Computed values

With DFT-r2SCAN, we obtain for Mo(W) Σ3 (112)/[1-10] symmetric tilt grain boundary, bcc Mo host with W at the boundary (substituting for Mo 1.4 Å from the boundary plane, one solute atom per 0.73 nm²) (remark: this method missed its lab check) an impurity segregation energy with respect to the substitutional position in bulk Mo (negative = attractive) of 0.06 eV.